| Formula | Symmetry | Method | Result |
|---|---|---|---|
| W2CoRh | P4/mmm | r2SCAN meta-GGA | L* 82; CIELAB a* -1; b* coordinate in CIELAB colour space 3; metric chroma C*ab 3 |
| SrZn₂ | P6/mmm | r2SCAN meta-GGA | interband contribution to ε2 at 3 eV 3.6; interband contribution to ε2 at 5 eV 3.2 |
| Zr | P6₃/mmc | r2SCAN meta-GGA | L* 79; CIELAB a* 1; b* coordinate in CIELAB colour space 0.00; metric chroma C*ab 1 |
| C₂₁H₁₆O₂S | P1 | r2SCAN+rVV10 | cell volume per atom 9.8 A^3/atom |